Computed values

Q: What does r2SCAN give for MnHf2TaN5 in Cmc21?
A: The largest atomic moment is 3.64 μB, the magnetisation is 0.00 T, the size of the spin polarisation at Fermi level is 0.00 % and the lead of parallel spins over the best other order is -11 meV per magnetic atom.

Q: What does r2SCAN give for La3ScGe3 in Cmce (remark: the magnetic order is undecided)?
A: The largest atomic moment is 0.21 μB, the magnetisation is 0.04 T, the size of the spin polarisation at Fermi level is 6 % and the lead of parallel spins over the best other order is 0.0 meV per magnetic atom.

Q: What does r2SCAN+rVV10 give for NaBaB11C in Imm2?
A: The density is 3.34 g/cm³ and the cohesive energy is 6.05 eV/atom.

Task: estimate the r2SCAN result for NbGe2 in Fddd.
Answer: volume 16.3 Å³/atom

Q: What does r2SCAN+U give for CuVF4 in P1?
A: The density is 4.27 g/cm³, the energy above competing phases is 43 meV/atom and the states at Fermi level is 0.16 per eV per atom.

Q: What does r2SCAN give for CoPt2 in I41/amd?
A: The density is 17.53 g/cm³, the energy above competing phases is 26 meV/atom, the cohesive energy is 5.49 eV/atom and the states at Fermi level is 0.80 per eV per atom.

Task: estimate the derived from G0W0@HSE06 result for Rb3SeS2 in P321.
Answer: widening of HSE06's gap by G0W0 1.58 eV

Q: What does r2SCAN give for MoCo3Ni3 in R3?
A: The density is 9.43 g/cm³, the energy above competing phases is 94 meV/atom, the cohesive energy is 4.76 eV/atom and the states at Fermi level is 0.67 per eV per atom.